{"compound": "Ba₃Cl₃F₆In", "space_group": "#176", "method": "r2SCAN", "density-of-states mass of conduction electrons [m₀]": 0.80, "effective density of states in the conduction band at 300 K [per cm³]": 1.8e+19, "CB1–CB2 separation [eV]": 0.45, "valence-band hole effective mass [m₀]": 2.3, "m_dh* [m₀]": 4.4, "effective density of states in the valence band at 300 K [per cm³]": 2.3e+20}